Calculated properties

Task: estimate the SCAN result for Zn2GaAl3O8 (space group Cm, #8) (+0.8% biaxial strain in the (100) plane) (remark: doubtful).
Answer: hole mass (harmonic mean over directions) 1.551 m_e

Task: estimate the LDA result for KSbO3 (space group R-3, #148) (remark: doubtful).
Answer: hole mass (harmonic mean over directions) 4.228 m_e

Q: What does PBE give for YAlO3 (space group Imma) (-0.75% uniaxial strain along [001]) (remark: doubtful)?
A: The hole mass (harmonic mean over directions) is 1.033 m_e.

Q: What does MS2 give for YTlBr4 (space group Cmmm, #65)?
A: The hole mass (harmonic mean over directions) is 0.634 m_e.

Task: estimate the PBE result for In2AlGaSe6 (space group P1) (remark: doubtful).
Answer: hole mass (harmonic mean over directions) 0.440 m_e

Q: What does LDA give for Ba2H3NO6 (space group P-62m, #189) (on the lattice of Sr2H3NO6)?
A: The hole mass (harmonic mean over directions) is 1.073 m_e.

Task: estimate the revPBE+D3(BJ) result for AlB3N4 (space group Imm2, #44) (remark: doubtful).
Answer: hole mass (harmonic mean over directions) 1.135 m_e

Q: What does r2SCAN give for YIn2AlO6 (space group R3) (remark: doubtful)?
A: The hole mass (harmonic mean over directions) is 3.597 m_e.

Task: estimate the PBEsol result for lithium niobite (LiNbO2) (-2% biaxial strain in the (11-20) plane).
Answer: hole mass (harmonic mean over directions) 0.607 m_e, energy relative to the unstrained cell 9.687 meV/atom and mean in-plane stress, positive in tension -8.011 GPa

Q: What does PW91 give for PbBi2SnO6 (space group R3, #146)?
A: The hole mass (harmonic mean over directions) is 1.301 m_e.

Task: estimate the PBEsol result for PbAl2O4 (space group Cc, #9) (on the lattice of PbGa2O4) (remark: doubtful).
Answer: hole mass (harmonic mean over directions) 2.502 m_e

Q: What does PBEsol+D3 give for Sn2SSe3 (space group C2/m, #12) (+1% biaxial strain in the (100) plane) (remark: doubtful)?
A: The hole mass (harmonic mean over directions) is 0.547 m_e.

Task: estimate the PBE result for KInF4 (space group I4/mcm, #140) (remark: doubtful).
Answer: hole mass (harmonic mean over directions) 3.817 m_e

Task: estimate the PBE result for Al3P3N8 (space group R-3m, #166) (remark: doubtful).
Answer: hole mass (harmonic mean over directions) 0.700 m_e

Q: What does PBEsol give for In3Al3PAs5 (space group Cm, #8) (-1.5% uniaxial strain along [001])?
A: The hole mass (harmonic mean over directions) is 0.139 m_e, the energy relative to the unstrained cell is 1.619 meV/atom and the uniaxial stress, positive in tension is -1.387 GPa.

Task: estimate the PBEsol result for In6TeO12 (space group R-3, #148) (remark: doubtful).
Answer: hole mass (harmonic mean over directions) 1.587 m_e

Task: estimate the r2SCAN result for Al2Sn2O7 (space group C2/m, #12) (remark: doubtful).
Answer: hole mass (harmonic mean over directions) 1.825 m_e

Q: What does r2SCAN+D3(BJ) give for In5AlP6 (space group Cm, #8) (+3% uniaxial strain along [001], other dimensions held)?
A: The hole mass (harmonic mean over directions) is 0.198 m_e.

Q: What does PBE give for LiInO2 (space group P-6m2, #187)?
A: The hole mass (harmonic mean over directions) is 1.528 m_e, the shear modulus (Hill average) is 45.73 GPa, the Young's modulus (Hill average) is 121.1 GPa, the Poisson's ratio (Hill average) is 0.324 and the longitudinal speed of sound in a polycrystal is 5.916 km/s.

Q: What does LDA give for YNbO4 (space group P-4m2, #115)?
A: The hole mass (harmonic mean over directions) is 1.322 m_e.

Q: What does r2SCAN give for MgLaInO4 (space group I4mm, #107) (on the lattice of MgLaYO4)?
A: The hole mass (harmonic mean over directions) is 1.734 m_e.

Task: estimate the PBE+D3(BJ) result for Sn3S5Se (space group P3m1, #156).
Answer: hole mass (harmonic mean over directions) 0.557 m_e

Experiment gives GaP (F-43m) at ambient pressure a hole mass of 0.5 m_e (298 K).
Q: What does r2SCAN+D3(BJ) give for GaP (space group R-3m) (at 12 GPa)?
A: The hole mass (harmonic mean over directions) is 0.254 m_e.

Q: What does LDA give for Ta2O5 (space group C2/m, #12) (-1.5% biaxial strain in the (001) plane, other dimensions held) (remark: doubtful)?
A: The hole mass (harmonic mean over directions) is 1.043 m_e.